First-principles data

NaPSeTe (P3m1) was studied in PET-OMAD-S+D3(BJ) (machine-learned potential), where its min. optical phonon freq. at Γ (imag. as negative) equals -74.87 cm^-1.